| Compound | Symmetry | Theory | Net moment [μB/atom] |
|---|---|---|---|
| VPtSe3Te | Cm | rev-vdW-DF2 | 0.1 |